compound & case & method & remark & dissolution energy of α-Al₂O₃ in the host, with monoclinic ZrO$_2$ expelled [eV per Al] & doping-induced change in the vacuum level difference (dopant-side surface minus opposite surface) [eV] \\
\hline
free-standing ZrO$_2$ slab (parent phase: polar orthorhombic Pca21, orientation: (010), cation layers: 6) & polar c axis, 2×1 surface cell (54 Å²), unpassivated, 2 Al_Zr + 1 V_O per cell, Al in the surface cation layer & r2SCAN+rVV10 & not checked against measurements & 0.227 & -0.56 \\